| Compound | Space group | Method | Result |
|---|---|---|---|
| GaNaS₄Zn₂ | #121 | r2SCAN meta-GGA | electron mass (in the ab plane) 0.23 m_e; electron mass (along c) 0.24 m_e |
| Ag6MgMo10O33 | P1 | r2SCAN+U | electron mass (at 15° from c) 12 m_e; electron mass (at 14° from the normal to the bc plane) 20 m_e; electron mass (at 10° from the normal to the ac plane) 44 m_e |
| Co₂LiO₄ | #15 | r2SCAN+U | electron mass (at 22° from the normal to the bc plane) 6.6 m_e; electron mass (at 22° from c) 10 m_e; electron mass (along b) 11 m_e |
| BaS₄ThTl₂ | #10 | r2SCAN+rVV10 | electron mass (at 5° from [101]) 0.62 m_e; electron mass (along b) 0.88 m_e; electron mass (at 4° from [10−1]) 9.9 m_e |
| gamma-F₆Na₂Zr | - | r2SCAN meta-GGA | electron mass (at 17° from a) 33 m_e |
| Cl₄Cs₂F₂Hf | #12 | r2SCAN+rVV10 | electron mass (normal to the ab plane) 1.7 m_e; electron mass (along b) 1.7 m_e |
| ReH₇C₂O₅ | #2 | r2SCAN+rVV10 | electron mass (at 13° from b) 5.0 m_e; electron mass (at 24° from the normal to the bc plane) 8.6 m_e; electron mass (at 2° from the normal to the ab plane) 49 m_e |
| K₆SeTe₂ | #71 | r2SCAN+rVV10 | electron mass (along b) 0.32 m_e; electron mass (along c) 0.33 m_e; electron mass (along a) 0.33 m_e |
| Fe₂O₄Ti | #4 | r2SCAN+U | electron mass (along a) 1.9 m_e |
| Br₆InKSr₂ | #146 | r2SCAN+rVV10 | electron mass (in the ab plane) 1.2 m_e; electron mass (along c) 0.70 m_e |
| NdOsH5 | Cmcm | r2SCAN meta-GGA | electron mass (along c) 0.31 m_e; electron mass (along b) 1.7 m_e; electron mass (along a) 4.2 m_e |
| GaPSe₃Te | #1 | r2SCAN+rVV10 | electron mass (at 14° from [111]) 0.48 m_e; electron mass (at 16° from a) 0.61 m_e; electron mass (at 10° from [01−1]) 0.80 m_e |
| Rb2CdH4 | Pnma | r2SCAN meta-GGA | electron mass (along a) 0.54 m_e; electron mass (along b) 0.57 m_e; electron mass (along c) 1.9 m_e |
| P₂Pb₂S₆ | #14 | r2SCAN meta-GGA | electron mass (normal to the bc plane) 0.38 m_e; electron mass (along c) 1.1 m_e; electron mass (along b) 1.7 m_e |
| Ca4PdN2 | Cmcm | r2SCAN meta-GGA | electron mass (along b) 0.43 m_e; electron mass (along a) 0.76 m_e; electron mass (along c) 1.5 m_e |
| ClO₉ReS₂ | #2 | r2SCAN+rVV10 | electron mass (at 13° from [110]) 8.2 m_e |
| BaCaGeSe₄ | #11 | r2SCAN+rVV10 | electron mass (along b) 0.47 m_e; electron mass (at 4° from [101]) 0.80 m_e; electron mass (at 18° from [10−1]) 2.8 m_e |
| DySe₄TbTl₂ | #10 | r2SCAN+rVV10 | electron mass (along b) 0.55 m_e; electron mass (along a) 0.57 m_e; electron mass (normal to the ab plane) 4.5 m_e |
| AgBr₄Ca | #14 | r2SCAN+rVV10 | electron mass (along b) 18 m_e; electron mass (at 27° from the normal to the bc plane) 30 m_e; electron mass (at 2° from [10−1]) 34 m_e |
| AgH₄Te | #12 | r2SCAN+rVV10 | electron mass (at 10° from a) 0.53 m_e; electron mass (along b) 1.7 m_e; electron mass (at 10° from the normal to the ab plane) 4.3 m_e |
| Cr₂F₆Li | #7 | r2SCAN+U | electron mass (at 20° from c) 8.5 m_e; electron mass (at 20° from the normal to the bc plane) 10 m_e; electron mass (along b) 23 m_e |
| Cl₃ITc | #9 | r2SCAN+rVV10 | electron mass (along b) 6.4 m_e; electron mass (at 8° from c) 8.6 m_e; electron mass (at 8° from the normal to the bc plane) 13 m_e |
| F₈TiZn₂ | #12 | r2SCAN meta-GGA | electron mass (at 4° from a) 6.9 m_e; electron mass (along b) 9.2 m_e; electron mass (at 4° from the normal to the ab plane) 11 m_e |
| Ag₂Ba₂S₃ | #12 | r2SCAN+rVV10 | electron mass (at 17° from [10−1]) 0.32 m_e; electron mass (along b) 0.40 m_e; electron mass (at 12° from [101]) 0.43 m_e |
| AlBiGaSe₄ | #126 | r2SCAN+rVV10 | electron mass (in the ab plane) 1.4 m_e; electron mass (along c) 1.0 m_e |
| La2YNpO8 | P2/m | r2SCAN meta-GGA | electron mass (along a) 1.3 m_e |
| ordered K₀.₅Na₁.₅AuSb | #6 | r2SCAN+rVV10 | electron mass (along b) 0.11 m_e; electron mass (at 5° from the normal to the ab plane) 0.39 m_e; electron mass (at 5° from a) 0.96 m_e |
| C₁₀H₁₂CdO₈ | #15 | r2SCAN+rVV10 | electron mass (along b) 6.7 m_e; electron mass (along a) 9.6 m_e |
| AuSbSe | #7 | r2SCAN+rVV10 | electron mass (at 5° from c) 0.33 m_e; electron mass (at 5° from the normal to the bc plane) 0.42 m_e; electron mass (along b) 0.48 m_e |
| InO₆ScTe | #163 | r2SCAN meta-GGA | electron mass (in the ab plane) 0.37 m_e; electron mass (along c) 0.38 m_e |
| Ca₃MgTe₄ | #123 | r2SCAN+rVV10 | electron mass (in the ab plane) 0.28 m_e; electron mass (along c) 4.9 m_e |
| S₈SnTl₃Y₃ | #166 | r2SCAN+rVV10 | electron mass (in the ab plane) 0.30 m_e; electron mass (along c) 15 m_e |